compound & space group & method & remark & mixing energy relative to LiHg₂InS₄ and AuHg₂InS₄ in the Pmn21 structure [meV atom⁻¹] \\
\hline
LiAuHg₄In₂S₈ & #6 & PBEsol & doubtful: the cell and its end members may not have kept one structure & 0.939 \\